Calculated properties

Formula, Space group, Case, experimental value, Functional, Remark, Result
Sb₃As₅O₁₄, "P-1, no. 2", -, -, r2SCAN0, -, calculated E_g (direct) 4.538 eV
Pb₂Zn₅S₇, "R3m, no. 160", -, -, MS1, doubtful: it includes the strain energy of another functional's geometry, E_form -0.6 eV atom⁻¹
AgCdSbS4, I-4, -, -, r²SCAN, -, K_0 26 GPa
La₂GeCl₂, "R-3m, no. 166", biaxially strained by +2.4% in the (0001) plane, -, r2SCAN+D3(BJ), -, conduction-band effective mass 0.48 mₑ
SiP, C2/m, -, -, OFR2, doubtful: it includes the strain energy of another functional's geometry, energy relative to the Cmc21 phase 0.130 meV/atom
MoAu₅, "P2/m, no. 10", -, -, GGA-PBEsol, -, S-wave velocity of the polycrystalline material 1.462 km/s; Debye temperature from elastic constants 192.1 K
high-temperature hexagonal BaAl₂O₄, -, under uniaxial strain of +1.2% in the [0001] direction, unstrained BaAl2O4 (P63): refractive index = 1.683 (at 589 nm), HSE06+BSE, -, RI at 589 nm (incl. excitons) 1.792
RbKSc₂S₄, "P-6m2, no. 187", -, -, PET-MAD-S 1.6+D3(BJ) (machine-learned potential), -, E_form -2.1 eV atom⁻¹
Nb₈Pb, "I4/mmm, no. 139", -, -, PET-OMAD-S (machine-learned potential), -, volume per atom 18 Å³ per atom
MgScZr, "I4mm, no. 107", -, -, GGA-PBEsol, -, C13 47.17 GPa; C33 80.69 GPa; C44 50.06 GPa; Hill-averaged Poisson ratio 0.265; polycrystalline longitudinal elastic wave velocity v_l 5.210 km/s; S-wave velocity of the polycrystalline material 2.947 km/s
rock salt LuBi, -, under uniaxial strain of -1.5% in the [001] direction, -, WC, -, volume per atom 29 Å³ per atom
Ba₂SnBi₅, "I4mm, no. 107", -, -, r²SCAN, without LO-TO splitting, highest phonon wavenumber at q = 0 (without LO–TO splitting) 112 cm^-1
I₂Br, "C2, no. 5", under uniaxial strain of -0.5% in the [100] direction, -, DD-r2SCANH, "doubtful: differences from other cells or methods may come from unequal k-meshes, smearings or other settings", calculated bandgap energy 2.2 eV
Bi₂S₃O₁₀, "C2/c, no. 15", at the lattice parameters of Bi₂Se₃O₁₀, -, r²SCAN, -, mean nearest-neighbor separation 1.613 Å; average distance from the S site to the atoms in its nearest-neighbour shell 1.525 Å
Sr6ZnAl, Cmmm, -, -, SevenNet-l3i5 (machine-learned potential), without LO-TO splitting, highest phonon wavenumber at q = 0 (without LO–TO splitting) 167 cm^-1
NbCo₄Mo₅, "P4/mmm, no. 123", -, -, r²SCAN, -, calculated density 9.487 g/cm³; mean nearest-neighbor separation 2.625 Å; length of lattice vector a 3.132 Å; c lattice constant 14.43 Å; Co-site bond length averaged over the 8 nearest neighbours 2.620 Å
HfTi₅Fe₄Cu₂, "I4/mmm, no. 139", -, -, r²SCAN, -, DOS within ~0.4 eV of E_F 0.675 states/eV per atom
rhombohedral Bi, R-3m, -, "a = 4.546, c = 11.862 Å (rhombohedral, 298 K, hexagonal axes), density = 9747 kg/m³, or 9.747 g/cm³", r²SCAN, -, length of lattice vector a 4.535 Å; c lattice constant 12.36 Å; calculated density 9.457 g/cm³; mean nearest-neighbor separation 3.073 Å; shortest Bi–X distance (X in the first shell) 3.073 Å; d_max from Bi to its first coordination shell 3.629 Å
ZnAl2O4 spinel, Fd-3m, +0.5% uniaxial strain along [110], -, GGA-PBEsol, doubtful, harmonic average of the effective mass of holes over crystal directions 0.881 mₑ
Sc₂In₂P₃F₃, "C2, no. 5", -, -, GGA-PBEsol, -, E_form -1.7 eV atom⁻¹
LaPdCuGa, R3m, -, -, r2SCAN+SOC, -, E_form -0.6 eV atom⁻¹
Cu₃NbS₄, "I-42m, no. 121", at the lattice parameters of Cu₃NbSe₄, -, HSE, -, calculated E_g (direct) 1.591 eV
Zr3TiTa2Ge4, Amm2, -, -, r²SCAN, -, length of lattice vector a 3.714 Å; b 9.849 Å; c lattice constant 9.746 Å; calculated density 9.074 g/cm³; mean nearest-neighbor separation 2.631 Å
Nb6V, R-3, "+1.5% biaxial strain in the (0001) plane, other dimensions held", -, r²SCAN, -, DOS within ~0.2 eV of E_F 1.504 states/eV per atom; E_strained − E_unstrained 8.524 meV/atom; average in-plane stress (σ_xx + σ_yy)/2 (tensile > 0) 5.205 GPa